Simulation summary

- RbCl5 (space group Cm): r²SCAN+rVV10 volume 30.1 Å³/atom
- SrNi₂Ge₂ (space group I4/mmm, #139): GGA-PBEsol volume 17.3 Å³/atom